Relaxed structures from a DFT study of interstitial O near the interface of amorphous HfO2 on monolayer MoS2

They can include metastable forms and reference structures, such as a clean host or a free molecule. Learned potentials proposed many of the starting structures, and made any amorphous part.

A periodic cell (H8Hf46Mo16O97S32, charge +2), relaxed in r2SCAN+rVV10:
199
Lattice="12.6898 0 0 0 10.9897 0 0 0 19.6023" pbc="T T T"
S 7.477 1.697 1.528
S 10.691 1.699 1.524
S 9.089 4.407 1.535
S 7.482 7.149 1.504
S 10.694 7.137 1.473
S 1.18 7.164 1.533
S 5.893 9.949 1.541
S 12.29 9.948 1.452
S 2.774 9.959 1.538
S 9.085 9.957 1.458
S 1.19 1.703 1.562
S 12.285 4.407 1.559
S 4.32 7.172 1.57
S 4.324 1.774 1.676
S 2.768 4.418 1.72
S 5.842 4.391 1.664
Mo 1.153 9.026 3.046
Mo 7.508 9.004 3.027
Mo 10.692 9.004 2.981
Mo 5.933 0.749 3.125
Mo 9.088 0.772 3.05
Mo 12.269 0.758 3.073
Mo 7.537 3.517 3.111
Mo 10.671 3.513 3.103
Mo 5.931 6.274 3.125
Mo 9.093 6.261 3.052
Mo 12.26 6.264 3.083
Mo 4.338 9.012 3.11
Mo 2.747 0.765 3.15
Mo 1.112 3.471 3.193
Mo 2.751 6.329 3.176
Mo 4.311 3.546 3.369
S 9.114 9.892 4.528
S 10.656 1.647 4.637
S 7.546 7.215 4.627
S 10.656 7.212 4.583
S 5.966 9.889 4.649
S 12.239 9.896 4.566
S 1.122 1.619 4.693
S 4.373 1.551 4.723
S 7.539 1.667 4.664
S 6.086 4.49 4.702
S 9.114 4.461 4.657
S 12.178 4.459 4.685
S 4.371 7.213 4.701
S 1.098 7.262 4.654
S 2.726 9.898 4.66
S 2.431 4.62 4.792
O 3.663 3.996 5.475
H 9.073 10.023 6.723
O 2.488 1.862 7.15
H 9.101 3.325 7.185
H 11.165 7.345 7.158
O 12.116 2.488 7.276
O 11.942 10.579 7.262
O 12.108 7.418 7.354
O 9.206 10.724 7.367
O 1.634 4.652 7.497
H 6.394 5.313 7.452
O 6.796 6.2 7.51
O 3.673 6.517 7.55
Hf 10.775 1.116 7.599
O 5.419 3.777 7.773
O 4.351 9.681 7.79
O 9.017 2.701 7.925
O 1.947 9.663 7.941
O 5.217 0.982 8.227
Hf 3.678 4.623 8.213
Hf 3.142 0.392 8.301
Hf 1.089 2.735 8.309
O 11.042 4.887 8.315
Hf 0.003 9.188 8.406
Hf 0.129 5.715 8.529
O 7.617 8.884 8.46
Hf 3.298 8.101 8.611
Hf 6.655 2.475 8.667
Hf 6.021 10.104 8.839
O 1.333 7.4 9.008
O 7.547 0.572 9.249
Hf 7.255 6.948 9.248
O 1.062 1.008 9.277
O 9.163 6.335 9.421
O 10.748 8.75 9.4
Hf 9.143 9.965 9.425
O 10.537 0.608 9.475
O 3.017 3.094 9.492
O 7.527 4.302 9.547
O 5.339 7.975 9.544
Hf 9.652 4.305 9.618
O 0.646 4.166 9.834
O 3.763 5.447 10.091
O 3.205 0.07 10.3
O 0.493 9.59 10.346
O 12.232 6.44 10.408
O 5.99 2.44 10.518
O 11.187 3.09 10.559
O 3.096 8.168 10.737
O 8.486 8.445 10.843
O 5.836 10.473 10.769
Hf 10.261 7.254 10.943
O 8.608 2.561 11.012
O 6.551 6.131 11.075
Hf 1.201 0.414 11.18
Hf 0.93 7.813 11.156
Hf 10.36 1.483 11.344
Hf 4.66 6.852 11.289
O 8.925 10.842 11.325
Hf 7.144 0.966 11.436
Hf 2.986 3.889 11.394
O 10.313 5.236 11.38
Hf 6.892 4.072 11.549
Hf 12.258 4.573 11.615
Hf 4.084 10.09 11.847
O 1.574 5.339 11.914
O 1.834 2.213 12.046
O 11.697 8.156 12.118
O 12.099 0.66 12.211
O 4.919 4.19 12.24
O 5.281 8.496 12.461
O 2.124 10.152 12.477
Hf 8.319 9.207 12.763
O 4.598 0.535 13.03
O 6.9 2.35 13.039
O 8.242 4.593 13.033
O 9.334 7.301 12.984
O 1.559 7.79 13.014
O 3.81 6.459 13.143
O 7.187 10.787 13.188
O 9.86 1.602 13.316
O 12.364 3.48 13.342
O 10.017 9.733 13.528
O 2.835 3.927 13.64
O 12.256 6.047 13.613
Hf 1.847 5.976 13.967
Hf 1.383 2.5 14.118
Hf 11.127 7.843 14.055
Hf 11.239 0.257 14.151
O 6.076 5.862 14.194
Hf 8.59 2.936 14.285
Hf 5.09 7.666 14.32
Hf 5.947 0.808 14.444
Hf 4.689 4.379 14.425
Hf 8.112 6.2 14.392
O 7.244 8.233 14.388
Hf 1.669 9.36 14.366
O 12.318 9.487 14.562
O 1.766 0.453 14.653
O 3.631 9.03 14.819
O 4.849 2.427 15.135
Hf 11.627 4.693 15.146
O 10.053 6.084 15.125
O 12.506 1.676 15.345
O 0.994 4.469 15.298
O 1.469 7.439 15.36
O 7.577 1.706 15.538
O 10.245 3.189 15.461
O 7.874 4.449 15.526
O 3.48 5.699 15.475
O 5.775 10.23 15.683
O 10.237 0.454 15.825
O 9.969 8.641 15.896
O 2.329 2.51 16.097
O 12.054 6.508 16.338
O 5.306 7.716 16.353
O 7.909 6.861 16.487
O 5.345 4.424 16.624
Hf 7.148 8.825 16.571
O 1.711 9.59 16.629
Hf 1.341 0.635 16.702
Hf 3.959 9.428 16.835
Hf 11.286 2.017 17.029
Hf 4.291 2.379 17.101
O 11.892 4.027 17.149
Hf 10.241 7.031 17.095
Hf 0.895 7.65 17.219
O 8.136 10.448 17.213
O 3.402 0.447 17.302
Hf 1.286 3.905 17.27
Hf 7.243 5.003 17.329
O 12.136 0.043 17.417
Hf 3.858 5.898 17.44
Hf 10.324 10.104 17.366
Hf 7.804 1.484 17.5
O 3.133 7.833 17.806
O 5.86 1.487 17.941
O 1.676 5.843 17.851
O 11.694 8.366 17.942
O 0.602 2.142 18.007
O 3.3 3.91 18.075
O 9.805 1.221 18.207
O 7.861 3.373 18.174
O 9.247 5.582 18.234
O 5.724 9.331 18.155
O 9.061 8.424 18.293
H 9.633 4.745 18.519
H 5.928 10.215 18.499
O 5.708 6.062 18.554
H 5.862 6.967 18.858
H 8.944 8.175 19.214

A periodic cell (H8Hf46Mo16O97S32, charge +2), relaxed in r2SCAN+rVV10:
199
Lattice="12.6898 0 0 0 10.9897 0 0 0 19.6023" pbc="T T T"
S 12.259 9.78 1.548
S 1.143 1.527 1.587
S 4.295 1.539 1.559
S 7.491 1.538 1.604
S 10.675 1.541 1.611
S 2.723 4.264 1.593
S 5.892 4.279 1.554
S 9.1 4.269 1.583
S 12.257 4.257 1.592
S 1.153 7.012 1.563
S 4.308 7.028 1.569
S 7.496 7.024 1.551
S 10.672 7.012 1.554
S 2.738 9.781 1.565
S 5.896 9.771 1.571
S 9.082 9.8 1.561
Mo 2.727 0.62 3.137
Mo 5.864 0.605 3.116
Mo 9.091 0.603 3.146
Mo 12.256 0.602 3.142
Mo 4.324 3.358 3.128
Mo 7.483 3.405 3.119
Mo 2.74 6.104 3.129
Mo 5.903 6.114 3.106
Mo 9.077 6.11 3.111
Mo 12.254 6.105 3.123
Mo 1.152 8.845 3.108
Mo 4.32 8.854 3.122
Mo 7.49 8.862 3.101
Mo 10.669 8.854 3.093
Mo 1.149 3.346 3.161
Mo 10.668 3.369 3.162
S 7.443 1.555 4.607
S 10.655 7.027 4.65
S 12.256 9.737 4.637
S 1.148 1.509 4.694
S 4.315 1.529 4.689
S 10.658 1.518 4.708
S 2.755 4.273 4.689
S 5.904 4.302 4.674
S 9.065 4.3 4.696
S 12.256 4.292 4.7
S 1.158 7.018 4.67
S 4.334 7.026 4.669
S 7.49 7.039 4.656
S 9.077 9.739 4.652
S 2.733 9.761 4.671
S 5.911 9.768 4.679
O 7.384 1.584 6.109
H 8.449 0.145 7.038
H 11.203 7.388 7.133
O 2.524 1.964 7.165
H 9.254 3.331 7.208
O 11.987 10.621 7.247
O 12.162 2.578 7.27
O 9.306 10.789 7.317
H 6.359 5.37 7.442
O 12.141 7.462 7.353
O 6.765 6.253 7.529
Hf 10.862 1.176 7.64
O 1.652 4.735 7.586
O 3.69 6.598 7.582
O 5.357 3.835 7.737
O 4.341 9.743 7.786
O 1.943 9.721 7.948
O 9.188 2.754 7.987
Hf 3.128 0.455 8.304
O 5.174 1.033 8.263
Hf 1.115 2.822 8.328
Hf 3.651 4.714 8.258
O 11.061 4.958 8.331
O 7.609 8.954 8.442
Hf 0.006 9.229 8.411
Hf 6.617 2.516 8.574
Hf 0.151 5.779 8.559
Hf 3.295 8.178 8.627
Hf 6.004 10.156 8.841
O 1.335 7.469 9.037
O 7.553 0.615 9.174
Hf 7.259 7.029 9.236
O 1.067 1.075 9.275
O 9.15 6.363 9.419
O 10.749 8.771 9.38
Hf 9.164 10.007 9.383
O 10.618 0.598 9.505
O 3.022 3.153 9.533
O 7.534 4.298 9.498
Hf 9.655 4.331 9.606
O 5.342 8.055 9.556
O 0.638 4.214 9.879
O 3.739 5.517 10.132
O 3.195 0.119 10.303
O 12.242 6.495 10.437
O 0.482 9.653 10.353
O 6.006 2.479 10.467
O 11.188 3.125 10.565
O 3.102 8.235 10.756
O 8.487 8.487 10.82
O 5.833 10.54 10.768
Hf 10.259 7.288 10.935
O 8.623 2.605 11.014
O 6.546 6.163 11.034
Hf 1.2 0.471 11.18
Hf 0.925 7.884 11.175
Hf 10.369 1.514 11.34
Hf 4.67 6.919 11.293
O 8.919 10.883 11.285
Hf 7.156 1.025 11.4
Hf 2.984 3.944 11.424
O 10.312 5.278 11.383
Hf 6.89 4.105 11.509
Hf 12.252 4.62 11.63
Hf 4.079 10.141 11.847
O 1.566 5.385 11.947
O 1.832 2.262 12.065
O 11.685 8.217 12.119
O 12.106 0.714 12.232
O 4.93 4.221 12.244
O 5.294 8.555 12.466
O 2.113 10.2 12.48
Hf 8.311 9.257 12.742
O 4.567 0.576 13.049
O 6.902 2.389 13.012
O 8.225 4.642 13.016
O 9.329 7.35 12.973
O 1.562 7.84 13.03
O 3.817 6.509 13.138
O 7.181 10.838 13.156
O 9.857 1.64 13.314
O 12.36 3.533 13.362
O 10.001 9.79 13.525
O 12.255 6.11 13.64
O 2.842 3.976 13.658
Hf 1.849 6.027 13.98
Hf 11.115 7.899 14.049
Hf 1.381 2.551 14.126
Hf 11.236 0.306 14.154
O 6.081 5.92 14.193
Hf 8.588 2.986 14.263
Hf 5.092 7.719 14.323
Hf 5.95 0.852 14.423
Hf 4.701 4.431 14.424
Hf 8.115 6.247 14.381
O 7.252 8.283 14.384
Hf 1.663 9.411 14.376
O 12.311 9.538 14.559
O 1.765 0.501 14.661
O 3.623 9.068 14.826
O 4.861 2.477 15.129
O 10.058 6.143 15.127
Hf 11.629 4.745 15.16
O 0.998 4.519 15.311
O 12.506 1.719 15.351
O 1.445 7.489 15.375
O 7.585 1.752 15.519
O 10.244 3.236 15.457
O 7.883 4.497 15.514
O 3.492 5.764 15.473
O 5.782 10.272 15.662
O 10.24 0.506 15.84
O 9.978 8.691 15.9
O 2.334 2.557 16.102
O 12.053 6.524 16.398
O 5.313 7.767 16.355
O 7.918 6.908 16.485
O 5.355 4.473 16.614
Hf 7.152 8.874 16.562
O 1.711 9.639 16.639
Hf 1.352 0.682 16.709
Hf 3.964 9.475 16.837
Hf 11.291 2.061 17.036
Hf 4.303 2.425 17.091
Hf 10.234 7.076 17.103
O 11.898 4.057 17.155
Hf 0.899 7.692 17.237
O 8.146 10.491 17.207
O 3.413 0.494 17.296
Hf 1.295 3.95 17.28
Hf 7.254 5.048 17.323
O 12.139 0.091 17.417
Hf 3.869 5.949 17.44
Hf 10.326 10.143 17.378
Hf 7.815 1.528 17.482
O 3.136 7.88 17.805
O 5.875 1.529 17.925
O 1.693 5.885 17.857
O 11.692 8.426 17.943
O 0.612 2.182 18.015
O 3.317 3.955 18.065
O 5.728 9.399 18.142
O 9.811 1.26 18.219
O 7.871 3.412 18.159
O 9.239 5.629 18.247
O 9.065 8.472 18.304
O 5.724 6.106 18.538
H 5.928 10.283 18.488
H 9.621 4.804 18.569
H 5.882 6.997 18.878
H 8.958 8.222 19.226

A periodic cell (H8Hf46Mo16O97S32), relaxed in r2SCAN+rVV10:
199
Lattice="12.6898 0 0 0 10.9897 0 0 0 19.6023" pbc="T T T"
S 8.104 0.653 1.51
S 11.318 0.68 1.505
S 0.257 3.453 1.519
S 9.735 3.47 1.494
S 11.322 6.189 1.541
S 0.236 8.916 1.549
S 1.818 0.676 1.556
S 4.955 0.674 1.592
S 3.404 3.439 1.604
S 6.517 3.458 1.622
S 1.842 6.181 1.583
S 8.1 6.186 1.615
S 3.413 8.912 1.608
S 6.541 8.885 1.626
S 9.723 8.897 1.598
S 4.958 6.171 1.687
Mo 11.328 2.541 3.038
Mo 1.804 2.513 3.118
Mo 8.174 2.498 3.053
Mo 0.224 5.267 3.098
Mo 9.731 5.271 3.105
Mo 1.806 8.013 3.138
Mo 11.338 8.008 3.116
Mo 6.547 10.747 3.133
Mo 0.209 10.762 3.092
Mo 9.719 10.768 3.075
Mo 4.95 2.486 3.177
Mo 3.38 5.253 3.192
Mo 6.561 5.276 3.221
Mo 4.963 8.001 3.214
Mo 8.143 8 3.182
Mo 3.379 10.746 3.152
S 8.152 0.703 4.622
S 11.289 0.739 4.601
S 6.624 3.349 4.638
S 0.206 3.435 4.63
S 9.753 3.415 4.621
S 1.763 0.679 4.674
S 4.964 0.654 4.721
S 3.359 3.411 4.727
S 1.766 6.188 4.702
S 8.189 6.17 4.738
S 11.326 6.167 4.658
S 3.354 8.928 4.733
S 6.567 8.94 4.745
S 0.214 8.951 4.666
S 9.76 8.951 4.676
S 4.954 6.166 4.778
O 6.849 3.155 6.114
H 9.051 10.126 6.715
H 11.008 7.63 7.11
O 2.264 2.2 7.21
H 8.937 3.499 7.187
O 11.882 2.74 7.331
O 11.799 10.815 7.28
O 9.072 10.866 7.33
H 6.115 5.696 7.38
O 11.927 7.696 7.397
O 6.573 6.549 7.48
Hf 10.589 1.329 7.569
O 1.395 4.948 7.581
O 3.456 6.86 7.576
O 5.084 4.17 7.847
O 4.153 10.012 7.803
O 8.902 2.963 7.996
O 1.757 9.975 7.986
O 5.002 1.316 8.211
Hf 2.932 0.72 8.315
Hf 0.853 3.042 8.34
Hf 3.372 4.991 8.293
O 10.862 5.171 8.334
Hf 12.512 9.456 8.443
Hf 6.412 2.835 8.498
O 7.405 9.165 8.475
Hf 12.619 6.015 8.564
Hf 3.106 8.436 8.634
Hf 5.834 10.432 8.812
O 1.145 7.698 9.057
O 7.357 0.869 9.184
Hf 7.045 7.228 9.23
O 0.851 1.314 9.312
O 8.96 6.632 9.418
O 10.55 9.033 9.425
Hf 8.938 10.236 9.413
O 10.345 0.875 9.454
O 7.324 4.62 9.482
O 2.797 3.412 9.573
Hf 9.447 4.58 9.596
O 5.133 8.277 9.555
O 0.449 4.473 9.913
O 3.48 5.81 10.159
O 2.999 0.407 10.318
O 5.822 2.757 10.428
O 12.018 6.747 10.439
O 0.3 9.89 10.388
O 10.989 3.384 10.569
O 5.623 10.795 10.738
O 2.902 8.516 10.772
Hf 10.049 7.544 10.947
O 8.279 8.744 10.851
O 8.424 2.884 10.99
O 6.331 6.419 11.055
Hf 1 0.729 11.202
Hf 0.727 8.107 11.19
O 8.712 0.162 11.296
Hf 10.157 1.775 11.314
Hf 4.463 7.187 11.301
Hf 6.941 1.294 11.357
Hf 2.746 4.224 11.423
O 10.095 5.528 11.386
Hf 6.675 4.364 11.492
Hf 12.036 4.88 11.63
Hf 3.878 10.41 11.839
O 1.337 5.693 11.962
O 1.615 2.53 12.091
O 11.488 8.464 12.129
O 11.89 0.974 12.209
O 4.711 4.487 12.239
O 5.093 8.827 12.469
O 1.933 10.483 12.506
Hf 8.108 9.537 12.752
O 4.372 0.856 13.031
O 6.702 2.661 12.986
O 8.01 4.919 13.003
O 9.129 7.623 12.985
O 1.361 8.127 13.046
O 6.964 0.122 13.138
O 3.61 6.785 13.153
O 9.661 1.926 13.292
O 12.156 3.815 13.374
O 9.808 10.07 13.511
O 2.622 4.27 13.665
O 12.053 6.391 13.664
Hf 1.634 6.312 13.996
Hf 11.033 0.59 14.143
Hf 1.175 2.834 14.141
Hf 10.914 8.175 14.058
Hf 8.388 3.264 14.24
O 5.871 6.204 14.194
Hf 4.89 8.006 14.329
Hf 5.747 1.131 14.411
Hf 4.488 4.717 14.413
Hf 7.909 6.524 14.373
O 7.047 8.564 14.386
Hf 1.463 9.696 14.39
O 12.109 9.822 14.558
O 1.567 0.783 14.674
O 3.419 9.347 14.839
O 4.648 2.759 15.11
O 9.85 6.416 15.126
Hf 11.418 5.023 15.174
O 12.302 2.003 15.346
O 0.789 4.804 15.327
O 10.033 3.516 15.449
O 1.232 7.776 15.39
O 7.376 2.041 15.495
O 7.671 4.771 15.493
O 3.286 6.052 15.48
O 5.574 10.561 15.662
O 10.03 0.793 15.812
O 9.764 8.971 15.873
O 2.129 2.846 16.109
O 11.836 6.814 16.402
O 5.115 8.065 16.356
O 7.716 7.178 16.465
O 5.15 4.744 16.606
Hf 6.953 9.149 16.583
Hf 1.147 0.965 16.718
O 1.507 9.922 16.654
Hf 3.768 9.765 16.848
Hf 11.084 2.335 17.032
Hf 4.103 2.725 17.082
Hf 10.016 7.37 17.097
O 7.936 10.793 17.147
O 11.688 4.335 17.162
Hf 0.674 7.982 17.247
O 3.215 0.783 17.293
Hf 1.083 4.233 17.293
Hf 7.066 5.32 17.307
O 11.932 0.364 17.393
Hf 3.662 6.236 17.44
Hf 10.114 10.438 17.351
Hf 7.618 1.815 17.459
O 1.467 6.18 17.844
O 2.936 8.161 17.802
O 5.678 1.843 17.904
O 11.438 8.716 17.942
O 0.405 2.455 18.008
O 7.706 3.691 18.131
O 3.104 4.259 18.061
O 9.611 1.525 18.199
O 9.053 5.897 18.21
O 8.771 8.773 18.243
O 5.525 9.688 18.161
O 5.554 6.402 18.477
H 9.436 5.095 18.582
H 5.721 10.554 18.552
H 5.711 7.253 18.909
H 8.689 8.613 19.19

A periodic cell (H8Hf46Mo16O97S32, charge -1, net moment 1 μB), relaxed in r2SCAN+rVV10:
199
Lattice="12.6898 0 0 0 10.9897 0 0 0 19.6023" pbc="T T T"
S 10.996 6.926 1.448
S 12.6 9.696 1.445
S 4.62 1.441 1.478
S 1.461 1.471 1.505
S 7.792 1.462 1.465
S 10.991 1.463 1.497
S 3.07 4.222 1.467
S 6.241 4.22 1.462
S 9.42 4.191 1.478
S 12.591 4.179 1.494
S 1.466 6.956 1.473
S 4.625 6.997 1.52
S 7.801 6.957 1.47
S 3.066 9.716 1.492
S 6.223 9.72 1.512
S 9.411 9.723 1.469
Mo 12.548 0.502 3.038
Mo 9.383 0.551 3.025
Mo 4.659 3.292 3.008
Mo 7.822 3.302 3.02
Mo 3.058 6.042 3.043
Mo 6.226 6.047 3.035
Mo 9.395 6.033 3.014
Mo 12.581 6.027 3.028
Mo 1.475 8.782 3.031
Mo 7.813 8.787 3.026
Mo 11.013 8.771 2.992
Mo 3.044 0.549 3.057
Mo 6.218 0.555 3.05
Mo 1.521 3.319 3.073
Mo 10.971 3.283 3.058
Mo 4.648 8.812 3.071
S 3.135 4.223 4.54
S 9.421 9.675 4.536
S 1.427 1.44 4.591
S 10.954 1.436 4.603
S 4.633 1.476 4.605
S 7.805 1.476 4.592
S 6.241 4.21 4.579
S 9.39 4.221 4.6
S 12.565 4.214 4.613
S 10.978 6.946 4.552
S 1.464 6.954 4.602
S 4.651 6.964 4.611
S 7.819 6.959 4.581
S 3.04 9.708 4.616
S 6.249 9.715 4.619
S 12.578 9.66 4.574
O 3.489 4.258 5.996
H 8.966 10.085 6.682
H 11.289 7.401 6.933
O 2.358 1.908 7.213
H 8.972 3.388 7.182
O 11.86 10.617 7.293
O 12.01 2.544 7.359
O 12.129 7.471 7.406
O 9.098 10.759 7.358
Hf 10.688 1.153 7.541
H 6.301 5.392 7.46
O 6.687 6.283 7.561
O 3.582 6.65 7.583
O 1.467 4.735 7.661
O 8.897 2.788 7.945
O 5.372 3.89 7.867
O 4.262 9.75 7.865
O 1.865 9.733 8.016
Hf 3.563 4.724 8.098
Hf 3.053 0.467 8.342
O 5.131 1.059 8.271
Hf 1.001 2.807 8.344
O 11.011 4.916 8.426
O 7.513 8.952 8.493
Hf 12.626 9.255 8.453
Hf 0.058 5.804 8.61
Hf 6.566 2.564 8.678
Hf 3.223 8.166 8.701
Hf 5.931 10.185 8.875
O 1.254 7.476 9.119
O 7.463 0.635 9.274
O 0.98 1.087 9.348
Hf 7.153 7.026 9.278
O 10.422 0.698 9.446
O 9.073 6.396 9.44
O 10.657 8.821 9.433
Hf 9.052 10.038 9.417
O 2.976 3.179 9.468
O 7.44 4.382 9.598
O 5.238 8.028 9.614
Hf 9.554 4.361 9.665
O 0.689 4.207 10.059
O 3.558 5.599 10.064
O 3.119 0.126 10.344
O 0.399 9.656 10.406
O 5.908 2.511 10.543
O 12.115 6.512 10.472
O 11.109 3.175 10.617
O 5.753 10.551 10.81
O 3.013 8.237 10.854
O 8.388 8.52 10.86
O 8.536 2.623 11.017
Hf 10.152 7.33 10.958
O 6.476 6.215 11.108
Hf 1.122 0.475 11.228
Hf 0.836 7.868 11.228
Hf 10.284 1.54 11.331
Hf 2.7 4.031 11.272
O 8.845 10.905 11.332
Hf 7.071 1.049 11.441
O 10.188 5.312 11.428
Hf 4.552 6.823 11.351
Hf 6.756 4.157 11.559
Hf 12.13 4.677 11.689
Hf 3.991 10.1 11.857
O 1.422 5.566 11.975
O 1.723 2.286 12.08
O 12.001 0.728 12.233
O 4.765 4.419 12.172
O 11.58 8.235 12.153
O 5.228 8.539 12.476
O 2.043 10.225 12.533
Hf 8.207 9.287 12.773
O 6.772 2.443 13.04
O 8.126 4.669 13.035
O 9.222 7.383 13.004
O 4.483 0.529 13.084
O 1.423 7.9 13.101
O 3.691 6.579 13.233
O 7.111 10.891 13.208
O 9.761 1.683 13.31
O 12.262 3.573 13.392
O 9.903 9.819 13.543
O 2.692 4.051 13.613
O 12.13 6.14 13.682
Hf 1.724 6.078 14.026
Hf 1.284 2.595 14.137
Hf 11.004 7.941 14.08
Hf 11.132 0.347 14.166
O 5.967 5.962 14.198
Hf 8.483 3.01 14.279
Hf 5.009 7.785 14.348
Hf 4.547 4.495 14.389
Hf 8.007 6.276 14.399
O 7.161 8.319 14.419
Hf 1.557 9.456 14.422
Hf 5.833 0.876 14.455
O 12.201 9.581 14.588
O 1.661 0.541 14.681
O 3.511 9.091 14.865
O 4.722 2.525 15.079
Hf 11.511 4.776 15.206
O 9.95 6.175 15.153
O 0.88 4.557 15.339
O 12.398 1.757 15.357
O 1.322 7.529 15.431
O 7.477 1.786 15.534
O 10.134 3.265 15.471
O 7.778 4.522 15.51
O 3.344 5.752 15.513
O 5.671 10.275 15.669
O 10.13 0.533 15.834
O 9.863 8.716 15.902
O 2.221 2.601 16.101
O 11.939 6.545 16.45
O 5.203 7.785 16.384
O 7.802 6.916 16.482
O 5.25 4.49 16.588
Hf 7.051 8.882 16.612
Hf 1.243 0.724 16.728
O 1.598 9.678 16.68
Hf 3.857 9.509 16.869
Hf 11.182 2.082 17.052
Hf 4.198 2.486 17.059
Hf 10.117 7.115 17.125
O 11.784 4.08 17.182
O 8.032 10.528 17.181
O 3.311 0.536 17.277
Hf 1.183 3.987 17.303
Hf 7.156 5.054 17.325
Hf 0.777 7.729 17.288
O 12.03 0.122 17.42
Hf 10.212 10.186 17.387
Hf 7.708 1.551 17.502
Hf 3.762 5.981 17.455
O 3.023 7.908 17.819
O 5.758 1.581 17.879
O 1.578 5.92 17.877
O 0.51 2.212 18.017
O 3.208 3.993 18.043
O 11.543 8.475 17.954
O 7.804 3.429 18.141
O 9.708 1.267 18.21
O 9.123 5.655 18.229
O 5.61 9.433 18.155
O 8.871 8.499 18.26
O 5.636 6.07 18.505
H 5.808 10.292 18.556
H 9.501 4.879 18.662
H 5.791 6.851 19.05
H 8.722 8.301 19.191
